Simulation summary

PtI2Br in C2/c, monoclinic, -1% isotropic strain within the (001) plane
functional: r²SCAN0
theoretical E_g: 1.83 eV